At the PW91 level, Cu3Au-type Pt3Sn shows a density of electronic states g(E) within roughly 0.2 eV on either side of the Fermi level of 0.297 states/eV per atom and a Fermi-surface average of vF of 2.979 10⁵ m/s.